lanthanum nickel germanide (La₃Ni₃Ge₂) (Cmcm) by MACE-MPA-0 (machine-learned potential) -> cell volume per atom 22.2 Å3/atom
uranium oxide (UO₃) (P2₁2₁2₁), niobium-on-uranium substitution (NbU), 1 out of 8 by PBEsol+U -> total spin magnetic moment of the cell 1 μ_B, largest on-site spin moment 0.554 μ_B